DFT results

Hf2SSe2Te [No. 6], 2D sheet, 2-layer-thick film
functional: PBE+D3(BJ)
remark: doubtful
density of electronic states g(E) within roughly 0.2 eV on either side of the Fermi level: 0.099 states/eV per atom